r²SCAN gives HfAsTe (Immm, #71) a bare conduction-electron plasma energy Ep of 1.68 eV, a minimum unscreened ħω_p over polarizations of 1.31 eV, a lowest plasmon frequency of 19.08 eV, a solar absorptance of an opaque sample of 52 %, a T_vis of a 10 nm film of 36 % and a spectral width of the indefinite-permittivity range of 0.00 eV.